DFT results

Within GGA-PBEsol, the Co₂CuSrF₈(010) surface (Cmmm) (10.8 Å film) (remark: doubtful: the cell isn't fully relaxed) is found to have a net magnetic moment μ of 0.58 Bohr magnetons per atom.

Within GGA-PBEsol, BeCdSi2P4 (Ama2) is found to have a DOS near EF (about ±0.4 eV) of 0.157 states/eV per atom.

In₆Ag₆Ca (C2/m) was studied in DFT-LDA, where its DOS near EF (about ±0.4 eV) equals 0.348 states/eV per atom.

Within Stillinger-Weber (force field), Cd3ZnSTe2Se (Pm) is found to have a cell volume per atom of 28.4 Å^3/atom.

A neutral N vacancy (next to 3 Mg, 2 Nb and 1 Zr) in Mg4ZrNb3N8 (R-3m) (32-atom cell) was studied in r2SCAN+SOC, where its DOS near EF (about ±0.4 eV) equals 0.282 states/eV per atom.

Within r²SCAN, a neutral vacancy on the P sublattice (site 4 of 5) in B₆P₅As (Cm) (24-atom cell) is found to have a M_tot per cell of 0.998 μB.

Si4GeSn3 (R3) was studied in r²SCAN, where its length of lattice vector a equals 10.16 angstrom and its unit-cell parameter c equals 6.249 angstrom.

Within r²SCAN, Te incorporated on the Se sublattice (site 1 of 3) in ordered Cd₀.₂₅Hg₀.₇₅Se (Pmn2₁) (1 in 16) is found to have a length of lattice vector a of 8.739 angstrom, a cell length b of 7.594 angstrom, a unit-cell parameter c of 7.178 angstrom, a mean distance between the dopant and its 4 nearest neighbours of 2.812 angstrom and a change in cell volume per atom of 1.177 %.